DFT results

| Compound | Symmetry | Method | Calculated Eg^dir [eV] |
|---|---|---|---|
| monoclinic NpCu2Sr2S5 | No. 12 | HSE06 | 1.85 |
| monoclinic C10H12CuN4O4 | No. 14 | HSE06 | 4.21 |